First-principles data

YNiAl3 (Pnma, orthorhombic), r²SCAN geometry, b < a < c setting by PBEsol => average carrier speed at the Fermi level 4.83 ×10⁵ m/s
Hf(OMe)4 adsorbed on bare Cu(111), intact molecule, surface coverage 1.14 nm^-2 by vdW-DF2 (remark: the same calculation in r2SCAN+rVV10 missed its lab check; counts from the monomer, though the vapour can be largely dimers) => ΔE_ads (negative means binding) -0.52 eV